Task: estimate the DFT (r2SCAN) result for the 13 O atoms (those within 4 Å of the defect) at an O vacancy (charge 0; the missing O was bonded to 1 Ga and 3 Zn; nearest metals Zn at 1.7 Å, Ga at 1.8 Å, Zn at 2.2 Å, Zn at 3.3 Å and Zn at 3.5 Å) in InGaZnO₄ in a low-density amorphous state at 5.53 g/cm³ (remark: not checked against measurements; a learned potential made the glass).
Answer: average O 1s XPS binding-energy shift (initial-state approximation, referenced to the same atoms without the defect) -0.14 eV

Q: What does DFT (r2SCAN) give for an extra Al atom in amorphous AlN (charge +3, mean over cells) (remark: not checked against measurements; a learned potential made the glass; a lower path may be missing)?
A: The ΔE‡ for 10 Å migration from the lowest-energy site is 3.65 eV.

Task: estimate the r2SCAN-D4//ωB97X-D3(BJ) result for the gas-phase dissociation MoCl2(OMe) → MoCl(OMe) + Cl (remark: not checked against measurements).
Answer: bond dissociation energy (BDE) at 0 K 4.28 eV

Q: What does LAK give for β-molybdenum monoboride (r2SCAN-relaxed structure, c < a < b)?
A: The average Fermi velocity is 7.08 ×10⁵ m/s.

Task: estimate the DFT-PBEsol result for TiO₂ (rutile) ((101) film at +2% biaxial strain, space group P1, the ideal rutile cell's axes) (remark: the same calculation in r2SCAN+rVV10 missed its lab check; r2SCAN+rVV10 missed a lab check of how strain shifts anatase's soft mode; undoped rutile TiO2 comes out much too soft).
Answer: soft-mode frequency ωs in the a direction 86 cm^-1, soft-mode wavenumber along b 81 cm^-1, wavenumber of the soft transverse optical phonon polarised along c 86 cm^-1, soft-mode fraction of the ionic dielectric constant along a 0.45, soft-mode fraction of the ionic dielectric constant along b 0.11 and proportion of the ionic dielectric response along c arising from the soft phonon 0.77

Q: What does PBEsol on HSE06 geometries give for a N interstitial defect in monoclinic zirconia (charge +2, spin 1/2, about C1 symmetry, nucleus: Zr with 7 O at 2.02 to 2.26 Å and 1 N at 2.61 Å, 2.61 Å from the atom with the most spin)?
A: The CQ(⁹¹Zr) is 39.2 MHz and the spin density integrated over the atom's Voronoi cell is 0.005 electrons.

Task: estimate the scalar-relativistic r2SCAN result for an isolated neutral Br–Ru atom pair (most stable electronic state found).
Answer: highest occupied molecular orbital (HOMO) energy at r = 0.3 Å -5.07 eV, highest occupied molecular orbital (HOMO) energy at r = 0.35 Å -1.07 eV, highest occupied molecular orbital (HOMO) energy at r = 0.4 Å -2.41 eV, highest occupied molecular orbital (HOMO) energy at r = 0.45 Å -5.38 eV, highest occupied molecular orbital (HOMO) energy at r = 0.5 Å -5.72 eV and highest occupied molecular orbital (HOMO) energy at r = 0.6 Å -4.81 eV

Task: estimate the optB88-vdW//rev-vdW-DF2 result for the elementary step Ta(C₂H₅)I₄* + * → TaI₄* + C₂H₅* on Al-terminated Al₃Ta(110) (remark: the same calculation in rev-vdW-DF2 missed its lab check).
Answer: transition-state energy relative to the adsorbed reactant 0.25 eV

Q: What does PBE0-D3(BJ)//ωB97X-D3(BJ) give for the gas-phase dissociation Mg(vinyl)Cl → MgCl + C2H3 (remark: not checked against measurements)?
A: The bond dissociation energy (BDE) at 0 K is 2.86 eV.

Task: estimate the r2SCAN+rVV10 result for layered hexagonal (held flat) GaN with Lu on 4.17% of the cation sites (stress-free, one quasi-random Ga46Lu2N48 cell).
Answer: effective number of nearest neighbors of Ga 3.5, average bond length of Ga 1.943 angstrom, effective number of nearest neighbors of Lu 4.5, average bond length of Lu 2.168 angstrom, effective number of nearest neighbors of N 3.5 and average bond length of N 1.949 angstrom

Task: estimate the DFT (LDA) result for a stack of α-In2Se3 (fourfold side up), α-In2Se3 (fourfold side down) and α-In2Se3 (fourfold side down) (bottom to top) in AcBbA CbBaC AbBcA stacking (stacking sequence read from the bottom up, capital letters denote anions) (remark: not checked against measurements).
Answer: lattice constant (fixed at the monolayer value) 3.982 angstrom

Task: estimate the DFT (r2SCAN) result for a Zn atom (bonded to 3 O; to 4 O without the defect; 1.98 Å from the defect) at an O vacancy (charge 0; the missing O was bonded to 1 Ga and 2 Zn; nearest metals Ga at 1.5 Å, Zn at 1.6 Å, Zn at 2.0 Å, Zn at 3.5 Å and Zn at 3.6 Å) in amorphous In-Ga-Zn oxide (In:Ga:Zn = 1:1:2) (remark: such values missed their lab check; a learned potential made the glass).
Answer: nuclear quadrupole coupling constant C_Q of ⁶⁷Zn -18.8 MHz and asymmetry ηQ of the quadrupole coupling tensor 0.70

Task: estimate the r2SCAN ΔSCF result for a Ga atom (with a share of the trapped electrons; neighbours O at 1.88, 1.90 and 1.94 Å; nearest metal Ga at 2.41 Å; 4.46 Å from the defect) at interstitial H (charge -1; as a hydroxyl; nearest metals Ga at 2.4 Å, Ga at 2.5 Å, Zn at 2.5 Å, Ga at 2.7 Å and Ga at 2.9 Å) in amorphous Ga-Zn-O with Ga:Zn = 1:1 (remark: not checked against measurements; a learned potential made the glass; metals trap two of the electrons, and in HSE06 such forms are almost never as stable as charge +1; includes a lasting rearrangement of the glass; without the cell's charged background, about 0.2 eV higher per unit of positive charge).
Answer: Ga 2p core-level shift (CLS) from the mean Ga binding energy in the pristine film -0.12 eV

Task: estimate the rev-vdW-DF2//r2SCAN+rVV10 result for the removal of one surface atom as SiCl4(g) on low (α) cristobalite SiO₂(101) with 4.9 nm⁻² single silanols, after Cl substitution of 4.9 nm⁻² OH (surface unit cell of 1.63 nm²) (remark: not checked against measurements; an upper bound).
Answer: energy of removal at the most favourable site found, using surface ligands where any are needed 12.37 eV

Task: estimate the ωB97M-V//ωB97X-D3(BJ) result for the gas-phase dissociation InMe(OH)2⁻ → InMe(OH) + OH⁻ (remark: not checked against measurements).
Answer: energy of dissociation at 0 K 2.80 eV

Q: What does r2SCAN-D4//ωB97X-D3(BJ) give for I atom loss from gaseous SiHFI₂ to form SiHFI (remark: not checked against measurements)?
A: The bond dissociation energy (BDE) at 0 K is 3.06 eV.

Task: estimate the RPBE result for HCHO adsorbed on bare RuAl(110) (coverage 1.00 per nm², intact).
Answer: d_min(C_ads-Ru_surf) 2.17 angstrom

Q: What does LC-ωPBE-D3(BJ)/SMD//B3LYP-D4 give for the aqueous cleavage of the Si-Si bond of SiH3-SiH3 (a cluster model of silicon) by HF with HCl (direct mechanism with no adduct intermediate, 3 additional explicit waters, preformed etchant complex at 1 mol/L) (remark: this method missed its lab check)?
A: The G(reactant complex) − G(separated reactants) at 25 °C is 30.1 kJ/mol, the Gibbs energy of activation Δ‡G at 25 °C referenced to the separated reactants (Si–F bond making, Si–Si bond breaking, 2 hydrogen transfers) is 123.8 kJ/mol and the product-complex free energy at 25 °C, referenced to the free reactants is -55.0 kJ/mol.

Task: estimate the ωB97X-D3(BJ) result for gaseous Ir(CNMe)⁻ (singlet, anion of: (methyl isocyanide)iridium).
Answer: center–ligand internuclear distance R(Ir–C) 1.714 angstrom

Q: What does DFT (r2SCAN) give for 3C-SiC (F-43m) with Ga on 3.12% of the Si sites (1.5×10²¹ cm⁻³) (periodic array of neutral dopants, at the undoped r2SCAN lattice, no spin-orbit coupling) (remark: not checked against measurements)?
A: The doping shift ΔEv of the lowest-energy component of the split VB edge is -0.588 eV, the VBM spectral weight (lowest split component) is 10 %, the energy of the second-lowest VBM-derived level in the doped crystal relative to the undoped VBM is 0.134 eV and the spectral weight of the second-lowest VBM-derived level is 88 %.

Task: estimate the DFT (r2SCAN) result for antipolar orthorhombic (Pbca) HfO₂ doped with 6.25 cat.% Si (εxx = εyy = -3% referred to the polar phase's (001) plane, this phase's own lowest-energy orientation, one SQS realization, Hf₃₀Si₂O₆₄) (remark: not checked against measurements).
Answer: total energy difference with respect to the Pca2_1 ferroelectric film -18.9 meV per formula unit

Task: estimate the scalar-relativistic PBE0 result for an isolated neutral C–Se atom pair (lowest electronic state obtained, classical binary collision, repulsive part of the potential only, energy in the centre-of-mass frame) (remark: not checked against measurements).
Answer: transport cross-section σtr at E = 100 eV 2.36 Å², transport cross-section σtr at E = 300 eV 1.31 Å², transport cross-section σtr at E = 1000 eV 0.593 Å² and transport cross-section σtr at E = 3000 eV 0.250 Å²

Q: What does rev-vdW-DF2 give for H transfer to the surface (H₂O* → OH* + H*) on the Si-terminated (112) slab of tetragonal MoSi₂ with a preadsorbed O layer of 14.5 atoms nm⁻² (1.24 nm² surface supercell) (remark: this method missed its lab check on clean surfaces' barriers; the surface itself rearranges; the layer rearranges into a lower form than its reference; the layer has a lower arrangement that the search missed; the barrier may be too high, as the path starts above the reactants' lowest state; the layer rearranges into a higher form than its reference, and a lower one may exist; may include a further rebuilding of the surface)?
A: The ETS − E(separately adsorbed products) is 1.87 eV.

Q: What does hybrid DFT (HSE06) give for wurtzite Zn₀.₆₇Mg₀.₃₃O doped with Y (8.33% of cation sites), charge-compensated by cation vacancies (4.17% of cation sites) (zero external stress, random alloy modelled by one Zn₂₆Mg₁₆Y₄O₄₈ SQS) (remark: not checked against measurements)?
A: The open-circuit longitudinal sound velocity along the c axis is 6.35 km s⁻¹.

Q: What does ωB97M-V//ωB97X-D3(BJ) give for dissociative electron attachment to gas-phase Si(SiCl₃) giving Si⁻ + SiCl₃ (remark: not checked against measurements)?
A: The thermochemical onset at 0 K is 1.52 eV.

Task: estimate the a collision-limit estimate on r2SCAN-D4//PBE0-D3(BJ) result for the gas-phase reaction GeEt → Ge + Et (remark: not checked against measurements).
Answer: upper limit of log10 k∞ (k∞ in s⁻¹) at 200 °C -7.6, upper limit of log10 k∞ (k∞ in s⁻¹) at 300 °C -3.4 and upper limit of log10 k∞ (k∞ in s⁻¹) at 400 °C -0.5

Q: What does LAK on r2SCAN geometries give for an O atom (bonded to 1 In and 3 Zn at 1.96 to 2.18 Å) in a-In–Ga–Zn–O with cation ratio In:Ga:Zn = 4:2:3 (sample 6, generated by quenching, no defect introduced) (remark: such values missed their lab check; a learned potential made the glass)?
A: The ¹⁷O quadrupole coupling constant (C_Q) is 1.31 MHz.

Q: What does harmonic transition-state theory on optB88-vdW//rev-vdW-DF2 give for the surface reaction TiHI₃* → TiI₃* + H* on the Al-terminated γ-TiAl(110) surface (remark: the same calculation in rev-vdW-DF2 missed its lab check on barriers)?
A: The log10 kf(200 °C) in s⁻¹ is 9.7, the log10 kf(300 °C) in s⁻¹ is 10.2, the log10 kf(400 °C) in s⁻¹ is 10.6 and the base-10 logarithm of the per-site reverse rate constant in s⁻¹ at 300 °C and unit coverages is 9.3.

Task: estimate the hybrid DFT (HSE06) result for a Si dangling bond with three C neighbors and an added F atom near the 4H-SiC(11̄00)/SiO₂ interface (interface 2, 0.4 Å inside the 4H-SiC) (remark: one site in one model; shallow levels aren't counted; a lower structure may be missing).
Answer: q (stable for all EF in the 4H-SiC gap) 0.00 e

Task: estimate the hybrid DFT (HSE06) result for a Ta interstitial defect in beta-silicon nitride (P6₃/m) (ground-state structure at each charge state q) (remark: the supercell may bias an open shell's anisotropy; not checked against measurements).
Answer: CTL (+1/0) referenced to the valence band edge, cell volume changed hydrostatically by -1.5% 3.738 eV, CTL (+1/0) referenced to the valence band edge, cell volume changed hydrostatically by +1.5% 3.729 eV, ε(+1/0) − E_VBM at -2% biaxial (001) strain 3.530 eV, ε(+1/0) − E_VBM at +2% biaxial (001) strain 3.915 eV, CTL (+1/0) from the valence band edge at -1% strain, [100] uniaxial loading, most favourable orientation 3.731 eV and CTL (+1/0) from the valence band edge at +1% strain, [100] uniaxial loading, most favourable orientation 3.803 eV

Task: estimate the r2SCAN on HSE06 geometries result for a vacancy of Si in HfSiO4 (I41/amd) (charge 0, spin 1, about C1 symmetry, nucleus: Si with 4 O at 1.62 to 1.64 Å, 3.08 Å from the atom with the most spin) (remark: a lower, rearranged state exists; the state is in doubt; the isotropic part lacks core polarization).
Answer: Si-29 contact hyperfine constant 0.56 MHz and anisotropic part b of the silicon-29 hyperfine interaction (where A∥ = a + 2b) -0.40 MHz

Q: What does optB88-vdW//rev-vdW-DF2 give for the reaction IrCp(CO)2(g) + 3/2 Al(CH3)2Cl(g) → IrAl(s) + 1/2 AlCl3(g) + CpH(g) + 3/2 C2H2(g) + 2 CO(g) + 5/2 H2(g) (remark: this method missed its lab check, putting depositions too far uphill)?
A: The reaction energy (electronic) is 4.33 eV, the reaction free energy at 200 °C with each gas at 1 bar is 0.86 eV, the reaction free energy at 300 °C with each gas at 1 bar is 0.27 eV and the reaction free energy at 400 °C with each gas at 1 bar is -0.33 eV.